First-principles data

Compound & Space group & Functional & Bulk over shear modulus & Longitudinal sound speed [km/s] & Transverse sound speed [km/s] & Mean sound speed [km/s] & Debye temperature [K] & Minimum lattice thermal conductivity [W/(m K)] \\
\hline
C16H28Cl2N4PdS2 & P-1, no. 2 & r²SCAN+rVV10 & 2.45 & 3.29 & 1.69 & 1.89 & 263 & 0.81 \\